monoclinic zirconium triselenide (001) deposited on hexagonal zinc oxide (11-20) by r²SCAN+rVV10 => work of separation (WoS) 0.422 J m-2, shortest interatomic distance across the interface 2.77 Å, interface dipole (ID) -0.791 eV
monoclinic lanthanum disilicate (001) deposited on orthorhombic LaAsTe(100) by r²SCAN+rVV10 => work of separation (WoS) 1.03 J m-2, shortest interatomic distance across the interface 2.36 Å, interface dipole (ID) 1.49 eV